{"formula": "amorphous-phase Ga2O3", "case": "Ga atom (neighbours O at 1.86, 1.88, 1.99 and 2.02 Å; nearest metal Ga at 2.67 Å; 5.07 Å from the defect) with the most spin in its sphere at an O vacancy (charge +1; the missing O was bonded to 3 Ga; nearest metals Ga at 1.9 Å, Ga at 2.2 Å, Ga at 3.1 Å, Ga at 3.1 Å and Ga at 3.2 Å)", "xc": "HSE06 on r2SCAN geometries", "remark": "not checked against measurements; a learned potential made the glass; this method's Ga and In couplings were 30 to 70% too small in two measured radicals; the isotropic part lacks core polarization; this form is never the stable one in HSE06", "isotropic ⁶⁹Ga hyperfine coupling [MHz]": 991, "principal ⁶⁹Ga hyperfine value (smallest in size) [MHz]": 942, "principal ⁶⁹Ga hyperfine value (middle in size) [MHz]": 945, "principal ⁶⁹Ga hyperfine value (largest in size) [MHz]": 1086}